DFT results

According to DFT (LDA), TaF4 in I4/mmm (-3% biaxial strain in the (001) plane, other dimensions held) has a min. optical phonon freq. at Γ (imag. as negative) of 133.2 cm-1.

According to DFT (PBEsol), BeCuAs in R-3m has a min. optical phonon freq. at Γ (imag. as negative) of 35.90 cm-1.

At the DFT (PBEsol) level, In4GaAs3Sb2 in R3m (+1.5% biaxial strain in the (11-20) plane, other dimensions held) shows a min. optical phonon freq. at Γ (imag. as negative) of 26.57 cm-1.

At the PBEsol+D3(BJ) level, β-HgI2 (at 2 GPa) (remark: doubtful) shows a min. optical phonon freq. at Γ (imag. as negative) of 28.99 cm-1.

According to PET-OMAD-S (machine-learned potential), MgLa2HfO6 in R-3 has a min. optical phonon freq. at Γ (imag. as negative) of 55.12 cm-1.

At the DFT (r2SCAN) level, CsYW2O8 in P-3m1 shows a min. optical phonon freq. at Γ (imag. as negative) of 37.23 cm-1, a one-third of the trace of the high-frequency dielectric tensor of 2.662, a polarization-averaged long-wavelength refractive index of 1.632 and an optical anisotropy Δn (n_e − n_o) of -0.036.

At the hybrid DFT (HSE06) level, TiNbMo3 in R3m shows a min. optical phonon freq. at Γ (imag. as negative) of 190.1 cm-1.

At the DFT (PBEsol) level, PdIn in Pm-3m (+0.8% uniaxial strain along [110]) shows a min. optical phonon freq. at Γ (imag. as negative) of 141.5 cm-1.

At the hybrid DFT (HSE06) level, Li5Cu in P4/mmm shows a min. optical phonon freq. at Γ (imag. as negative) of 63.74 cm-1.

At the hybrid DFT (HSE06) level, černýite (Cu2CdSnS4) (at 1.5 GPa) shows a min. optical phonon freq. at Γ (imag. as negative) of 60.70 cm-1.

At the DFT (r2SCAN) level, CaAg2GeS4 in I222 (+1.5% uniaxial strain along [100], other dimensions held) shows a min. optical phonon freq. at Γ (imag. as negative) of 52.28 cm-1.

At the PET-OMat-S+D3(BJ) (machine-learned potential) level, MgHgZn3S5 in R3m shows a min. optical phonon freq. at Γ (imag. as negative) of 28.85 cm-1.

According to HSE06+D3(BJ), ZrSe2I2 in C2/m (-1% biaxial strain in the (001) plane) has a min. optical phonon freq. at Γ (imag. as negative) of 51.70 cm-1.

At the MACE-MPA-0 (machine-learned potential) level, HfZr2B6 in P6/mmm shows a min. optical phonon freq. at Γ (imag. as negative) of 178.3 cm-1.

At the MACE-MPA-0 (machine-learned potential) level, Nb4VC2N3 in P-6m2 shows a min. optical phonon freq. at Γ (imag. as negative) of 87.99 cm-1.

At the DFT (r2SCAN) level, CsRbH2Br4 in I422 shows a min. optical phonon freq. at Γ (imag. as negative) of 27.02 cm-1, a one-third of the trace of the high-frequency dielectric tensor of 2.663, a polarization-averaged long-wavelength refractive index of 1.632 and an optical anisotropy Δn (n_e − n_o) of -0.146.